Within RPBE, the (10-14) surface of ordered Hf0.5Zr0.5C in R-3m, #166 is found to have an adsorption energy of N by RPBE of -0.02 eV.
Within PBEsol, monoclinic Nb6C5 in C2/m is found to have a net magnetic moment of 0.00 μB/atom.